Computed values

## GaSb-I, -1.5% uniaxial strain along [110]
DFT-PBE results
density ρ: 5.341 g/cm3
average nearest-neighbor distance ⟨d_NN⟩: 2.679 angstrom
shortest bond length from Ga to its first coordination sphere: 2.679 angstrom
largest Ga–ligand distance in the first coordination shell: 2.690 angstrom
average strain perpendicular to the loading direction: 0.354 %
measured: unstrained GaSb (sphalerite, F-43m): density 5.619 g/cm³